DFT results

* Ag-doped Ir(111) (one substitutional Ag in the topmost layer): rev-vdW-DF2 Ag height above the topmost atoms of the clean surface 0.43 Å, off-centre displacement of the silver atom 0.43 Å, nearest-neighbor Ag–Ir distance 2.81 Å, partial charge on Ag from Bader analysis 0.12 e, maximum relaxation distance of any host atom 0.05 Å
* an isolated pair of neutral Se and Sn atoms, lowest electronic state found, classical scattering by the repulsive part of the potential, Se striking Sn at rest, by laboratory energy: scalar-relativistic r2SCAN (remark: not checked against measurements) nuclear contribution to the stopping cross section at 167 eV 381 eV Å², nuclear contribution to the stopping cross section at 500 eV 730 eV Å², nuclear contribution to the stopping cross section at 1665 eV 1370 eV Å², nuclear contribution to the stopping cross section at 4996 eV 2140 eV Å²
* freestanding rutile-type SnO₂ (P42/mnm) nanosheet with (110) faces and a thickness of 4 cation layers, 2×1 cell, with 2 × (O replaced by NH) on each face per 43 Å² cell: one-shot HSE06 on r2SCAN+rVV10 orbitals and geometries (remark: not checked against measurements; sensitive to the arrangement of H; the k-mesh can miss a band edge) ionisation energy (mean of both faces) 6.68 eV
* the reaction cyclo[CH(SiI3)CHCHCHCH]* → cyclo[CH(SiI2)CHCHCHCH]* + I* on Si-terminated CoSi2(111): RPBE//rev-vdW-DF2 (remark: not checked against measurements) reaction energy for separately adsorbed reactants and products -0.74 eV
* TaN [P-6m2], WC-type structure, in shear on (11-22) along [11-2-3], other stresses relaxed: RPBE τ_true(γ = 1.4%) 3.74 GPa, τ_true(γ = 3.5%) 9.28 GPa, τ_true(γ = 7%) 18.2 GPa, τ_true(γ = 10.5%) 26.5 GPa, τ_true(γ = 14%) 33.9 GPa, τ_true(γ = 17.5%) 39.8 GPa
* Rh(111) (clean surface), surface Rh atom (bonded to 9 Rh, and to S of the adsorbate; 0.1 Å above the adsorbate-free surface's top heavy atom; one of 2 alike) beside intact adsorbed SO2, coverage 1.01 per nm²: r2SCAN ΔSCF on r2SCAN+rVV10 geometries Rh 3d5/2 core-level binding energy (CLBE, Fermi-level reference, aligned to one measured peak) 307.08 eV, Rh 3d5/2 core-level shift with respect to the substrate line -0.14 eV, initial-state contribution to the Rh 3d5/2 core-level shift relative to the substrate peak -0.39 eV, relaxation contribution to the Rh 3d5/2 chemical shift with respect to the substrate peak 0.25 eV
* B2 MgAu [Pm-3m]: r2SCAN (remark: not checked against measurements) ρ₀ × λ, isotropic constant electron mean free path 8.79 ×10⁻¹⁶ Ω m²
* H at an interstitial site in low-density amorphous InGaZnO₄, ρ = 5.24 g cm⁻³, 168-atom sample no. 3: HSE06 (relaxed in HSE06) + transition-state theory with r2SCAN prefactors (remark: a learned potential made the glass; the activation energy is too high, to judge by measurements) activation energy of the defect diffusion coefficient, charge +1, 100–400 °C 1.18 eV, log10 of the Arrhenius prefactor of the diffusivity in cm²/s for charge +1 between 100 and 400 °C -2.6